Computed values

Calculations on NV⁻ in 3C-SiC with cap Ge at (+1, +1, 0)% strain, 1.8% ¹³C and 1.8% ²⁹Si with VASP (PBE) and PyCCE yield an average number of nuclear-spin memories per center of 0.364, a Ramsey dephasing time of 2.81 µs and a spin-echo coherence time of 1.81 ms.